DFT results

Sc$_{2}$ZrZn [No. 123]
functional: GGA-PBEsol
cell volume per atom: 20.3 Å^3/atom